harmonic transition-state theory on rev-vdW-DF2 run on HCOOH* → HCOO* + H* on Ru(0001) precovered with 1.3 dmbd nm⁻², 1.59 nm² cell, dmbd: 2,3-dimethylbutadiene (remark: this method missed its lab check on clean surfaces' barriers; any barrier to entering the layer is left out) finished: decadic logarithm of the reactive sticking coefficient at 300 °C in the absence of blocking by the layer = 0.0